## Tl2PdNaF6 in I4/mmm
DFT (PBEsol) results
remark: without LO-TO splitting
top zone-centre optical mode: 532 cm-1

## Fe6Ge2P in P-62m
MACE-MPA-0 (machine-learned potential) results
remark: without LO-TO splitting
top zone-centre optical mode: 352 cm-1

## MoNbSi in P-62m
PET-OMat-S (machine-learned potential) results
remark: without LO-TO splitting
top zone-centre optical mode: 444 cm-1

## Y4SiSe3 in I4/mmm
MACE-MPA-0 (machine-learned potential) results
remark: without LO-TO splitting
top zone-centre optical mode: 314 cm-1

## ordered MgS0.2Te0.8 in I-4m2
PET-MAD-S 1.6+D3(BJ) (machine-learned potential) results
remark: without LO-TO splitting
top zone-centre optical mode: 334 cm-1

## Ni6Ge2Si in P-62m
DFT (PBEsol) results
remark: without LO-TO splitting
top zone-centre optical mode: 399 cm-1

## AuTi6As2 in P-62m
DFT (PBEsol) results
remark: without LO-TO splitting
top zone-centre optical mode: 314 cm-1

## HgNaRbF6 in P312
PET-MAD-S 1.6 (machine-learned potential) results
remark: without LO-TO splitting
top zone-centre optical mode: 453 cm-1

## MnK2H6 in Fm-3m
PET-OMat-S (machine-learned potential) results
remark: without LO-TO splitting
top zone-centre optical mode: 1719 cm-1

## GaCu4Pt in P-3m1
SevenNet-l3i5 (machine-learned potential) results
remark: without LO-TO splitting
top zone-centre optical mode: 232 cm-1

## Cs3Ag2Cl3Br2 in I4/mmm
PET-OMAD-S (machine-learned potential) results
remark: without LO-TO splitting
top zone-centre optical mode: 242 cm-1

## ordered Ba0.5Ca0.5Au in Fm-3m
DFT-LDA results
remark: without LO-TO splitting
top zone-centre optical mode: 161 cm-1

## Ag4Sr in I4/mmm
PET-OMAD-S (machine-learned potential) results
remark: without LO-TO splitting
top zone-centre optical mode: 178 cm-1

## Al2Fe3 in Fdd2
DFT (PBEsol) results
remark: without LO-TO splitting
top zone-centre optical mode: 396 cm-1

## CuNiYLa in F-43m
PET-OMat-S (machine-learned potential) results
remark: without LO-TO splitting
top zone-centre optical mode: 131 cm-1

## Ga2VZr6 in P-62m
r2SCAN meta-GGA results
remark: doubtful: it relaxed to a cell whose proportions differ from the given one's by over 8%; without LO-TO splitting
top zone-centre optical mode: 280 cm-1